When Ru2O5 (P42/mnm) is calculated with r2SCAN, the maximum local magnetic moment is 1.20 μB, the saturation magnetisation μ_0M_s is 0.00 T and the min(E_non-FM) − EFM is -82 meV per magnetic atom. We ran HSE06 on HfSn2O6 (Pmn21) and found that its calculated energy gap is 3.51 eV.